At the PBEsol+SOC level, Cu3WTi4 in No. 123 shows a DOS within ~0.2 eV of E_F of 1.004 states/eV per atom, a maximum local spin moment of 0.598 μ_B and a highest atom-resolved orbital moment m_L in absolute value of 0.006 μ_B.
At the DFT (PBEsol) level, PdAs2 in No. 15 shows a Θ_D (elastic) of 302.5 K.
According to PET-OMat-S (machine-learned potential), ScCdSe2 in No. 123 has a mean atomic volume of 23 Å³/atom.
At the HSE06 hybrid DFT level, Ca6S5 in No. 12 shows an a-axis lattice constant of 6.959 Å, a b-axis lattice constant of 12.05 Å, a cell parameter along the c axis of 6.960 Å, a volumetric mass density of 2.419 g/cm³, a mean nearest-neighbour (NN) spacing of 2.841 Å and a β (conventional cell) of 109.5 deg.
At the r2SCAN meta-GGA level, SrInAlSe4 in P4/nbm shows a mean atomic volume of 29 Å³/atom.
At the PET-OMat-S+D3(BJ) (machine-learned potential) level, BaSrSeTe in No. 160 shows a bulk elastic modulus of 37 GPa.
At the PET-MAD-S 1.6 (machine-learned potential) level, In2Al3As5 in Imm2 shows a Voigt–Reuss–Hill shear modulus of 33.33 GPa, an E_VRH of 84.93 GPa, a ν_H of 0.274, a Vickers hardness (empirical model) of 5.032 GPa, a polycrystalline longitudinal elastic wave velocity v_l of 4.846 km s⁻¹ and a S-wave velocity of the polycrystalline material of 2.703 km s⁻¹.
According to DFT (PBEsol), AgYS2 in No. 5 has a mean atomic volume of 21 Å³/atom.
At the DFT-LDA level, Pb2Co2Sr in No. 139 shows a lowest Γ-point phonon frequency excluding acoustic modes (imaginary reported as negative) of 53.40 cm-1.
At the MACE-MPA-0 (machine-learned potential) level, Ga2LuY3B2 in No. 8 shows a mean atomic volume of 20 Å³/atom.
At the PET-MAD-S 1.6 (machine-learned potential) level, TiSi in No. 225 shows a maximum zone-centre phonon frequency ω_max of the modelled cell of 422.2 cm-1.
According to rSCAN, In2ScYN4 in No. 139 has an electron effective mass m* of 0.09 mₑ.
According to DFT (PBEsol), SnPbTe2 in No. 160 (uniaxial [1-100] strain of +2.4%, laterally clamped) has a lowest Γ-point phonon frequency excluding acoustic modes (imaginary reported as negative) of 48.25 cm-1.
At the PBEsol0 level, BaLaCuSe3 in Cmcm (remark: without LO-TO splitting) shows a maximum zone-center phonon frequency (no LO-TO splitting) of 192 cm-1.
According to HSE06 hybrid DFT, Pb5Se4Te in C2/m (+1.5% uniaxial strain along [001], other dimensions held) has a computed band gap of 0.8 eV.
At the DFT (PBEsol) level, VZr3CN in No. 44 (remark: without LO-TO splitting) shows a maximum zone-center phonon frequency (no LO-TO splitting) of 696 cm-1.